Simulation summary

In₈TeS₃Se₄ (Pm), neutral S_Se center (site 4 of 4), supercell size: 32 atoms by HSEsol → calculated widest gap near the Fermi level 1.220 eV, calculated gap between filled and empty levels 1.220 eV
MoSCl₃ (P1̄) by DD-r2SCANH → calculated widest gap near the Fermi level 2.918 eV, calculated gap between filled and empty levels 2.918 eV, largest spin moment on one atom 0.908 μB
Ba₃MoO₆ (C2/m), P_O center (4-fold site), 1/18 substitution by PBE0 → calculated widest gap near the Fermi level 2.426 eV, calculated gap between filled and empty levels 2.426 eV, net spin moment of the cell 1 μB, largest spin moment on one atom 0.513 μB
Ti₅Pt₅Ge₂Si₃ (Imm2), Hf_Ti center (site 1 of 3), 10% Hf substitution by HSE06 → calculated widest gap near the Fermi level 1.700 eV, calculated gap between filled and empty levels 1.700 eV